Task: estimate the DFT-PBEsol result for the (11-20) surface of MgZn2S3 (space group R3m) (3.8 Å film).
Answer: VBM depth below vacuum 6.4 eV

Q: What does HSE06@PBE give for the (11-20) surface of CdMgSSe (space group R3m) (6.3 Å film)?
A: The VBM depth below vacuum is 6.7 eV.